PBEsol gives hexagonal lutetium copper oxide LuCuO2 (P6_3/mmc) (-1% isotropic strain within the (10-10) plane) a frequency of the lowest Γ-point optical mode (negative values denote imaginary frequencies) of 23.50 cm^-1, a mean electronic dielectric constant ε∞ of 5.279 and a zero-frequency electronic refractive index (directional average) of 2.298.